| crystal | symmetry | case | functional | V_Mg hopping barrier E_mig for the easiest percolating pathway at the HSE06 level [eV] |
|---|---|---|---|---|
| monoclinic Mg₂O₅Te | C2/c | ion: Mg, by: vacancy, directions: 1 | HSE06 (on a learned potential's structures, which DFT didn't relax again where its forces were small, with any size correction from that potential's own relaxations, and in HSE06's lattice) | 0.53 |